Computed values

When the step along [011] on the (100) surface of TiN (Fm-3m) (unreconstructed, one layer high, from the vicinal (9 -1 1) surface with terraces 13.4 Å wide, lowest-energy edge termination in PBEsol at midway chemical potentials, whose least coordinated atom is N with 3 neighbours, with 0.5 more N atoms per period than the crystal and its terraces would have, for the N atom with 3 neighbours within 2.53 Å) is calculated with DFT (PBEsol), the displacement Δz from the ideal bulk site along the outward normal of the vicinal surface is -0.10 angstrom and the average relative bond-length change Δd/d_bulk is -8.4 %.